We ran GGA-PBEsol on intermetallic TiV5W2 (space group I4/mmm, #139) and found that its electronic density of states near the Fermi level (within about 0.2 eV) is 1.510 states/eV per atom, its Hill shear modulus is 55.21 GPa, its polycrystalline Young's modulus (Hill) is 152.5 GPa, its elastic tensor component C11 is 313.1 GPa, its elastic tensor component C12 is 165.0 GPa and its elastic tensor component C13 is 163.3 GPa. We ran r²SCAN on intermetallic NiAuPd3Al (space group P-6m2, #187) and found that its electronic density of states near the Fermi level (within about 0.2 eV) is 0.426 states/eV per atom. We ran r2SCAN+D3(BJ) on NbSn2Se3S3 (space group R3) and found that its electronic density of states near the Fermi level (within about 0.2 eV) is 0.227 states/eV per atom. When MAX-phase GaTa2C (under biaxial strain of -1% in the (0001) plane) is calculated with GGA-PBEsol, the electronic density of states near the Fermi level (within about 0.2 eV) is 0.362 states/eV per atom, the total energy per atom referenced to zero strain is 2.745 meV atom⁻¹ and the average in-plane stress (tensile positive) is -3.195 GPa.